DFT results

r2SCAN+rVV10 run on BrClI3Rb5 (R3m) finished: magnetic moment per atom = 0.00 μ_B/atom
r²SCAN run on L12 Ag3In finished: theoretical density = 9.92 g cm⁻³, ΔE vs. competing phases = 13 meV atom⁻¹, cohesive energy (E_coh) = 2.79 eV per atom, DOS at EF = 0.29 per eV per atom
r²SCAN run on Li2PdSb (F-43m) finished: heat of formation = -0.70 eV per atom
r²SCAN run on C7Hf8 (P-3m1), no spin finished: theoretical density = 12.58 g cm⁻³, cohesive energy (E_coh) = 7.96 eV per atom, DOS at EF = 0.29 per eV per atom
r²SCAN run on F7Li3Tl2 (R3m) finished: heat of formation = -2.54 eV per atom
GGA-PBE run on Gd2S3 (P-4m2) finished: theoretical density = 5.89 g cm⁻³, cohesive energy (E_coh) = 5.37 eV per atom; vs observed: Gd2S3 (phase not stated): density 6.1 g/cm³
r²SCAN run on Mn5Ni3Zr4 (Amm2) finished: average volume per atom = 15.4 A^3/atom
r²SCAN run on As2Ni9Zn (I4/mmm) finished: theoretical density = 9.23 g cm⁻³, ΔE vs. competing phases = 63 meV atom⁻¹, cohesive energy (E_coh) = 4.20 eV per atom, DOS at EF = 0.60 per eV per atom